Calculations on Na3TmSc2Se6 (C2/m) with r2SCAN yield a heat of formation of -1.9 eV per atom. Calculations on Ir$_{7}$Si (iridium silicide) (Fm$\bar{3}$m) with r2SCAN yield a minimum Ir–Ir interatomic distance of 2.70 Å and a first-neighbor distance r(Ir–Si) of 2.70 Å.